Calculated properties

HSE12s gives a neutral Ge-site vacancy in Ba2GeBi5 in #107 (32-atom cell) (remark: doubtful: the cells may differ in a second way, such as a distortion that only some of them made, so their differences needn't come from the stated change) a density of states within about 0.4 eV of the Fermi level of 0.433 states/eV per atom.

r2SCAN predicts that a neutral H interstitial in Y3PdIn2Al3 in P31m (27-atom cell) has a largest shift of a host atom of 0.104 Å.